DFT results

Cl substituting for Si at the metastable form of the coincidence interface of Si-terminated NiSi2(111) with O-terminated α-quartz SiO2(0001), interfacial solute density of one atom per 0.88 nm², 7:4 surface cells in coincidence at 19.1°, SiO2 side strained by 2.4% and 2.4% | PBEsol (remark: not checked against measurements; an idealized interface, with no sites tried inside the SiO2; the partner has distorted; the clean interface may be only metastable; the solute relaxes over 1 Å off that site) | minimum segregation energy over all sites, relative to a substitutional site in bulk NiSi2 (negative if bound): -3.00 eV
Cu on the Ni site at the Σ11 (113)[1-10] symmetric tilt grain boundary in fluorite NiSi2, replacing the least crowded nickel atom, one solute atom for every 0.72 nm² | r2SCAN (remark: not checked against measurements) | solute binding energy relative to a substitutional site in bulk NiSi2, negative if bound: -0.48 eV
Si substituting for Ni at the metastable form of the coincidence interface of Si-terminated NiSi2(111) with N-terminated TiN(111), single antisite per 0.88 nm², domain-matched 7:12 in surface cells, rotated 10.9°, residual strain of -2.8% and -2.8% in the TiN | RPBE (remark: not checked against measurements; an idealized interface, with no sites tried inside the TiN; the clean interface may be only metastable) | minimum segregation energy over all sites, relative to a substitutional site in bulk NiSi2 (negative if bound): -1.94 eV
Si substituting for Ni at the coincidence interface of Si-terminated NiSi2(111) with Si-terminated 3C-SiC(111), single antisite per 1.13 nm², domain-matched 9:13 in surface cells, rotated 13.9°, residual strain of 2.9% and 2.9% in the SiC | PBEsol (remark: not checked against measurements; an idealized interface, with no sites tried inside the SiC) | minimum segregation energy over all sites, relative to a substitutional site in bulk NiSi2 (negative if bound): -0.26 eV